Calculated properties

compound & symmetry & system & method & calculated band gap [eV] & measured \\
\hline
LaCr$_{2}$Ga$_{2}$ & I4/mmm & - & PBEsol & 0.0 & - \\
tetragonal CoCrCaC₂ & I4̄m2 & ferromagnetic alignment & r2SCAN & 0.0 & - \\
La$_{5}$As$_{4}$Sb & I4/mmm & +0.75% (001) biaxial strain & SCAN & 0.0 & - \\
UPt2Ge2 & P4/nmm & - & HSE06 & 0.0 & band gap 0 eV (CaBe2Ge2 type, a metal, no gap) \\